Computed values

Compound, System, Method, Remark, Binding energy (positive if bound) relative to interstitial F 3.4 Å into the monoclinic HfO2 (Fermi level at the VBM of monoclinic HfO2) [eV], Binding energy (positive if bound) relative to interstitial F 3.4 Å into the monoclinic HfO2 (Fermi level at mid-gap of monoclinic HfO2) [eV]
oxygen vacancy with an added fluorine atom near the interface of monoclinic HfO2(001) deposited on amorphous SiO2, 1.5 Å into the monoclinic HfO2 from interface 1, HSE06 hybrid DFT, one site in one model; a lower state of another sort isn't counted; not checked against measurements, 4.54, 4.54